Simulation summary

ScPtPdIn [F-43m] by DFT-PBEsol -> theoretical E$_g$ 0.00 eV
tetragonal V$_2$Sn [I4/mmm] by AM05 -> mean atomic volume 15.3 Å3/atom
tetragonal La$_2$Pt [I4/mcm] by DFT (LDA) -> mean atomic volume 27.1 Å3/atom
tetragonal Hf$_2$WAg [P4/mmm] by DFT-r2SCAN -> theoretical E$_g$ 0.00 eV
orthorhombic MgZn$_3$Se$_4$ [Amm2] by DFT-PBEsol -> mean atomic volume 24.5 Å3/atom
orthorhombic YHSe$_2$ [Pmn2$_1$] by optB88-vdW -> m$_e$* 0.95 m0
trigonal In$_5$AlP$_4$Sb$_2$ [P3m1], +1.5% [1$\bar{1}$00] uniaxial strain by GAM -> mean atomic volume 29.1 Å3/atom
trigonal InGa$_3$PSb$_3$ [P3m1], +1% [0001] uniaxial strain by DFT-r2SCAN -> wavenumber of the lowest-lying optical phonon at the Brillouin zone centre (negative if imaginary) 32.76 1/cm